Computed values

a free-standing (0001) film of 6 cation layers cut from wurtzite (P63mc) GaN, 2×2 cell, with 3 × (OH⁻ added on the positive face and H⁺ added on the negative face) per 35 Å² cell
functional: r²SCAN+rVV10
remark: not checked against measurements; sensitive to the arrangement of H
vacuum level at the polarization's positive face minus that at its negative face: 0.86 eV